Calculated properties

At the r²SCAN + spin-orbit coupling level, Ta₅Ni₄P₄ in No. 87 (after r2SCAN structural relaxation) shows a ρλ along the a axis at constant λ of 27.1 ×10⁻¹⁶ Ω m², a ρλ along the c axis at constant λ of 23.6 ×10⁻¹⁶ Ω m² and a resistivity times electron mean free path (same λ for all states, from the directional mean of the conductivity) of 25.8 ×10⁻¹⁶ Ω m².

At the r2SCAN meta-GGA level, the C-C pair (C_O–C_Si) in quartz (silicon(IV) oxide) in No. 154 (charge +2, C1 symmetry, atom: one of the defect's two C, with 2 O and 1 C as neighbours) shows an Einstein frequency along the stiffest axis (all other atoms fixed) of 1352 1/cm, an Einstein wavenumber along the intermediate principal axis (all other atoms fixed) of 1165 1/cm and a lowest principal Einstein frequency of the atom with the rest of the lattice held fixed of 695 1/cm.

According to HSE06 on r²SCAN geometries, the intrinsic stacking fault (ISF) on (111) in elemental silicon (Si) in No. 227 (repeat distance 44 Å) (remark: a shift away from the gap comes only from the repetition) has a calculated bandgap narrowing of 0.040 eV, a valence band edge shift with respect to the perfect crystal of 0.069 eV and a conduction-band-edge shift with respect to the defect-free crystal, ΔE_CBM of 0.028 eV.

Experiment gives Hf2Zn (I4/mmm) a = 3.25, c = 11.21 Å (MoSi2 type). According to r2SCAN meta-GGA, Hf₂Zn in No. 139 has a cell parameter a of 3.234 angstrom and a unit cell dimension c of 11.198 angstrom.